DFT results

Task: estimate the ωB97M-V//r2SCAN+rVV10 result for CH2 on Si(100)(2×1) with a single OH and a single H on each dimer, the OH groups aligned on one side of the row (coverage 0.85 per nm², reacted: its C on 2 Si, inserted into a surface bond, and in the surface 1 Si-Si bond opened) (remark: not checked against measurements; other products may be lower).
Answer: reactive adsorption energy from the gas (negative if exothermic) -5.22 eV